Q: What does r2SCAN with HSE06's shift give for amorphous Sb40Se55S5 (remark: a learned potential made the glass)?
A: The refractive index at 1550 nm is 3.252.

Q: What does a learned potential give for amorphous Si17.4Al14.2Ta3.5O64.9?
A: The density is 2.944 g/cm³, the number density is 69.62 atoms/nm³ and the mean coordination of the cations is 4.182.

Q: What does r²SCAN give for amorphous Ga14.1Zn12.9W7.6In3.4O62 (remark: a learned potential made the glass)?
A: The static dielectric constant is 12.1.

Task: estimate the r2SCAN+rVV10 result for amorphous As28Sb8Te40Se24 (remark: a learned potential made the glass).
Answer: density 5.229 g/cm³, Young's modulus 18.8 GPa, mean coordination 2.45, mean bond length 2.631 Å and formation energy 0.0290 eV/atom

Q: What does r2SCAN+rVV10 give for amorphous Sb15Se85 (remark: a learned potential made the glass)?
A: The density is 4.580 g/cm³, the Young's modulus is 13.5 GPa, the mean bond length is 2.482 Å and the formation energy is 0.00193 eV/atom.

Q: What does r²SCAN give for amorphous arsenic-antimony-selenium (5 at.% As, 25 at.% Sb and 70 at.% Se) (remark: a learned potential made the glass)?
A: The static dielectric constant is 20.5.

Q: What does r2SCAN+rVV10 give for amorphous Si34.8Al2.6O40.7N21.9 (remark: a learned potential made the glass)?
A: The density is 2.576 g/cm³, the Young's modulus is 124 GPa, the mean coordination of the cations is 3.97, the mean bond length is 1.683 Å and the formation energy is -2.19 eV/atom.

Q: What does r2SCAN with HSE06's shift give for amorphous Si17.6B14.4P3.2O64.8 (remark: a learned potential made the glass)?
A: The theoretical Tauc gap is 7.82 eV and the refractive index at 633 nm is 1.465.

Q: What does r²SCAN give for amorphous Si33Mg3.7O50.7N12.7 (remark: a learned potential made the glass)?
A: The static dielectric constant is 5.10.

Task: estimate the r2SCAN+rVV10 result for amorphous Si0.188C0.725N0.087:H (31 at.% H, mass density 2.228 g cm⁻³) (remark: a learned potential made the glass).
Answer: Young's modulus 161 GPa, mean coordination 3.48, mean bond length 1.631 Å, formation energy 0.0936 eV/atom and pressure 5.9 GPa

Task: estimate the r2SCAN with HSE06's shift result for amorphous silicon-carbon-oxygen-hydrogen (20 at.% Si, 25 at.% C, 10 at.% O and 45 at.% H, mass density 2.290 g cm⁻³) (remark: a learned potential made the glass; this method failed a lab check: refractive index).
Answer: refractive index at 633 nm 1.980

Task: estimate the r2SCAN with HSE06's shift result for amorphous Hf71Lu29 oxynitride with 13% N (remark: a learned potential made the glass).
Answer: theoretical Tauc gap 4.23 eV and refractive index at 633 nm 2.147

Task: estimate the r2SCAN+rVV10 result for amorphous Si50B40P10 oxide (remark: a learned potential made the glass).
Answer: density 2.115 g/cm³, Young's modulus 50.6 GPa, mean coordination of the cations 3.63, mean bond length 1.527 Å and formation energy -2.71 eV/atom

Q: What does r2SCAN with HSE06's shift give for amorphous arsenic-antimony-selenium-sulfur (15 at.% As, 35 at.% Sb, 45 at.% Se and 5 at.% S) (remark: a learned potential made the glass)?
A: The refractive index at 1550 nm is 3.577.

Task: estimate the r2SCAN with HSE06's shift result for amorphous germanium-antimony-selenium-sulfur (14 at.% Ge, 20 at.% Sb, 50 at.% Se and 16 at.% S) (remark: a learned potential made the glass).
Answer: refractive index at 1550 nm 2.709

Task: estimate the r2SCAN+rVV10 result for amorphous B38Si32Al30 oxynitride with 50% N (remark: a learned potential made the glass).
Answer: density 2.693 g/cm³, Young's modulus 154 GPa, mean coordination of the cations 3.71, mean bond length 1.667 Å and formation energy -1.93 eV/atom

Task: estimate the r2SCAN with HSE06's shift result for amorphous Sb50Ge17Se33 (remark: a learned potential made the glass; this method failed a lab check: Tauc gap, between like materials).
Answer: theoretical Tauc gap 0.446 eV

Task: estimate the r2SCAN with HSE06's shift result for amorphous gallium-indium-arsenic-selenium (28 at.% Ga, 5 at.% In, 22 at.% As and 45 at.% Se) (remark: a learned potential made the glass; this method failed a lab check: Tauc gap, between like materials).
Answer: theoretical Tauc gap 1.41 eV

Task: estimate the r²SCAN result for amorphous molybdenum-cobalt-boron (50 at.% Mo, 12 at.% Co and 38 at.% B) (remark: a learned potential made the glass).
Answer: density 8.626 g/cm³, mean coordination 11.6, mean bond length 2.526 Å and formation energy -0.0819 eV/atom

Q: What does r2SCAN+rVV10 give for amorphous germanium-tellurium-selenium (25 at.% Ge, 40 at.% Te and 35 at.% Se) (remark: a learned potential made the glass)?
A: The density is 4.871 g/cm³, the Young's modulus is 17.5 GPa, the mean coordination is 2.53, the mean bond length is 2.530 Å and the formation energy is -0.0665 eV/atom.

Task: estimate the r2SCAN with HSE06's shift result for amorphous Ti67Bi33 oxide (remark: a learned potential made the glass).
Answer: theoretical Tauc gap 3.74 eV and refractive index at 633 nm 2.427

Task: estimate the r²SCAN result for amorphous Zn29W8.2In3.7O59.1 (remark: a learned potential made the glass).
Answer: static dielectric constant 14.1

Task: estimate the r2SCAN+rVV10 result for amorphous germanium-tellurium-selenium (14 at.% Ge, 38 at.% Te and 48 at.% Se) (remark: a learned potential made the glass).
Answer: density 4.880 g/cm³, Young's modulus 17.0 GPa, mean coordination 2.37, mean bond length 2.537 Å and formation energy -0.0252 eV/atom

Q: What does HSE give for amorphous Mg59Al35Sc6 oxide (remark: a learned potential made the glass)?
A: The theoretical gap with tail states is 4.56 eV.